We ran RPBE//r²SCAN+rVV10 on the reaction BuPO3H2 → O2P(OH)Bu* + H* (by O-H scission; BuPO3H2 = butylphosphonic acid) on pristine Ru(0001) (lateral cell area: 1.01 nm²) (remark: r2SCAN+rVV10 missed its lab check on barriers) and found that its energy barrier with respect to the adsorbed state is 0.44 eV and its E_TS − E(separated reactants) is 0.49 eV.

We ran r²SCAN+rVV10//rev-vdW-DF2 on the reaction cyclo[C(CH3)CHC(CH3)OSiO]* → SiOC(CH3)(CHC(CH3)(O))* on Rh(111) (remark: the same calculation in rev-vdW-DF2 missed its lab check; the slab's lower magnetic state isn't used) and found that its activation energy from the adsorbed reactant is 0.27 eV.